Crystal & Symmetry & Theory & Remark & Volume per atom [Å³ per atom] \\
\hline
orthorhombic Mg$_{2}$Cd$_{3}$Se$_{2}$Te$_{3}$ & F222, no. 22 & DFT (r2SCAN) & - & 32.0 \\
HfZrMo2O10 & P-1 & DFT (PBEsol) & doubtful: it relaxed to a cell whose proportions differ from the given one's by over 8% & 17.2 \\